Calculated properties

We ran HSE06-D3(BJ)//r2SCAN+rVV10 on the etch step (*N)2SiF2 + HF(g) + NH3(g) → (*N)SiF3 + *NH + NH3(g) (HF breaking the Si-N back bond, with NH3 as the proton's relay; once the site has reacted with 1 HF; the site also has a dative bond to *NH2) on β-Si3N4(0001) with a mixed termination of 6.0 OH nm⁻² and 6.0 NH nm⁻² (simulation box with 1.50 nm² in-plane area) (remark: not checked against measurements; the surface is metastable, as it has a lower form) and found that its overall reaction energy (isolated reactants to isolated products) is -0.68 eV and its energy change on forming the adsorbed products from the separated reactants is -1.30 eV.
We ran r2SCAN+rVV10//rev-vdW-DF2 on the reaction CF3C(O)CC(O)O* → CF2C(O)CC(O)O* + F* on Cu(111) (remark: not checked against measurements) and found that its reaction energy for separately adsorbed reactants and products is 0.55 eV.
We ran rev-vdW-DF2 on the surface reaction W(CH3)3(CH)_ads → W(CH3)3_ads + CH_ads over W(110) (remark: this method puts whole depositions too far uphill) and found that its reaction energy for separately adsorbed reactants and products is -0.28 eV.
When the decomposition AlHI* → AlI* + H* over Al-terminated γ-TiAl(110) is calculated with optB88-vdW//rev-vdW-DF2 (remark: this method puts whole depositions too far uphill), the reaction energy for separately adsorbed reactants and products is -0.47 eV.
When the etch step (*O)SiF3 + HF(g) + HF(g) → *OH + HF(g) + SiF4(g) (HF breaking the last Si-O back bond, with a second HF as the proton's relay; once the site has reacted with 1 HF) on (0001) face of alpha-quartz SiO2 bearing 9.7 fluorine atoms per square nanometer (simulation box with 1.44 nm² in-plane area) is calculated with HSE06-D3(BJ)//r2SCAN+rVV10 (remark: not checked against measurements), the overall reaction energy (isolated reactants to isolated products) is -0.09 eV, the energy change on forming the adsorbed products from the separated reactants is -0.86 eV and the E(both gaseous products desorbed) − E(both adsorbed) is 0.77 eV.
When the elementary step SiH2Cl* + * → SiHCl* + H* on NiSi2(111) with Si termination is calculated with r2SCAN+rVV10//rev-vdW-DF2 (remark: not checked against measurements), the reaction energy for separately adsorbed reactants and products is 0.06 eV.
We ran r2SCAN+rVV10//rev-vdW-DF2 on *SiCl2CH3 → *SiClCH3 + *Cl over Co(0001) (remark: not checked against measurements) and found that its reaction energy for separately adsorbed reactants and products is -0.57 eV.
We ran r2SCAN+rVV10//rev-vdW-DF2 on the reaction cyclo[CH2CH2CHCHCH]* → CpH* + H* on Ru(10-11) (remark: not checked against measurements) and found that its reaction energy for separately adsorbed reactants and products is -0.75 eV.
We ran r2SCAN+rVV10 on the reaction RuCp2 → Ru(C5H5)* + C5H5* (dissociative adsorption) on bare Pt(111) facet (slab model with a 1.07 nm² lateral cell) (remark: not checked against measurements; its electronic state is in doubt) and found that its ΔE_rxn from the separated reactants to the product is -2.68 eV and its energy of the product at the best site found, relative to the separated reactants is -2.80 eV.
We ran RPBE//rev-vdW-DF2 on the reaction C2H5* + O* → CH3CH* + OH* on Rh(211) (remark: not checked against measurements) and found that its reaction energy for separately adsorbed reactants and products is -0.30 eV.
We ran r2SCAN+rVV10//rev-vdW-DF2 on *Ta(CH3)3Cl2 + *Al(CH3)3 → *Al(CH3)3Cl + *Ta(CH3)3Cl on Al-terminated Al3Ta(110) (remark: this method puts whole depositions too far uphill; an adsorbed state has a lower form, perhaps behind a barrier) and found that its reaction energy for separately adsorbed reactants and products is -1.29 eV.
When the reaction Si(nPr)(OMe)3 → Si(nPr)(OMe)2* + OMe* (Si(nPr)(OMe)3 = trimethoxy(propyl)silane) on bare TiN(100) slab (1.16 nm² of surface per supercell) is calculated with optB88-vdW//r2SCAN+rVV10 (remark: not checked against measurements), the reaction energy from the separated reactants to the adsorbed products is -1.87 eV.
When the surface reaction CHNC(CH3)NC_ads → CH3CNCH_ads + CN_ads over Ir(111) is calculated with optB88-vdW//rev-vdW-DF2 (remark: not checked against measurements), the reaction energy for separately adsorbed reactants and products is 1.07 eV.
When CHOH* decomposition to CH* + OH* on an Si-terminated IrSi(011) slab with axes labelled so that b < a < c is calculated with rev-vdW-DF2 (remark: not checked against measurements), the reaction energy for separately adsorbed reactants and products is -0.74 eV.
We ran RPBE//rev-vdW-DF2 on the reaction Ni(CO)2* → Ni(CO)* + CO* on Ni(111) (remark: this method puts whole depositions too far uphill) and found that its reaction energy for separately adsorbed reactants and products is 0.01 eV.
We ran r2SCAN+rVV10//rev-vdW-DF2 on the reaction Al(CH3)3F* + MoF5* → Al(CH3)2F* + Mo(CH3)F5* on Mo(321) (remark: this method puts whole depositions too far uphill; a bond is so stretched that an adsorbate may be little more than its pieces) and found that its reaction energy for separately adsorbed reactants and products is 0.25 eV.
We ran r2SCAN+rVV10//rev-vdW-DF2 on the reaction NH2* → NH* + H* on Si-terminated C49-TiSi2(021) (axes a < c < b) (remark: not checked against measurements) and found that its reaction energy for separately adsorbed reactants and products is 0.17 eV.
When the elementary step RuCl3* + * → RuCl2* + Cl* on RuAl(100) with Al termination is calculated with rev-vdW-DF2 (remark: this method puts whole depositions too far uphill; a bond is so stretched that an adsorbate may be little more than its pieces), the reaction energy for separately adsorbed reactants and products is -0.58 eV.
When the reaction Ge (adatom) + Si (top layer) → Ge (top layer) + Si (adatom) (an adatom's exchange into the top layer) on 2×1-reconstructed clean Si(001) (slab model with a 2.36 nm² lateral cell) is calculated with HSE06-D3(BJ)//r2SCAN+rVV10 (remark: not checked against measurements; a bare dimer is flat rather than buckled in some state), the ΔE_rxn is 0.48 eV and the reaction energy into the product at the optimal site identified is 0.29 eV.
We ran ωB97M-V//r2SCAN+rVV10 on the reaction [C4H9O3P]H* + HfCl4 → [C4H9O3P]HfCl3* + HCl at a full inhibitor layer of butylphosphonic acid (bound by BuPO3H2 + H* → PC4H10O3* + H2; 5.1 per nm²), less one molecule per cell, on Si(100)-2×1:H, with a single H on every dimer atom (1.18 nm² of surface per supercell) (remark: not checked against measurements) and found that its overall reaction energy, separated reactants to separated products is -0.01 eV.
We ran optB88-vdW//rev-vdW-DF2 on the surface reaction CH2CHCH_ads → CHCHCH_ads + H_ads on RhAl(110), Al/Rh termination (remark: not checked against measurements) and found that its reaction energy for separately adsorbed reactants and products is 0.09 eV.
When hydrogen transfer from adsorbed C2H2 to the Si-terminated TiSi(210) surface (b < c < a setting) to form adsorbed CHC is calculated with optB88-vdW//rev-vdW-DF2 (remark: not checked against measurements), the reaction energy for separately adsorbed reactants and products is 0.61 eV.
We ran rev-vdW-DF2//r2SCAN+rVV10 on the etch step *ReBr + *Br → ReBr2(g) (the Re is an adatom, and takes Br from the terrace) on Re(0001) at a terrace loading of 1.0 Br/nm² (periodic surface cell, 1.05 nm² in area) (remark: not checked against measurements) and found that its energy of reaction to the adsorbed products, desorption energy not included is 0.20 eV.
When the reaction CH2CHC* → CH2CC* + H* on Al-terminated Al3Ti(110) is calculated with r2SCAN+rVV10//rev-vdW-DF2 (remark: not checked against measurements), the reaction energy for separately adsorbed reactants and products is 0.50 eV.